{"formula": "AlSb", "sg": "Cmcm", "xc": "PET-OMAD-S (machine-learned potential)", "relative energy E_rel (reference: Cm structure) [meV atom⁻¹]": -144.1}